Simulation summary

manganese(II) sulfide (MnS) in Cmc2₁, #36 was studied in DFT-PBEsol, where its longest center-to-vertex distance in the S coordination polyhedron equals 2.332 angstrom.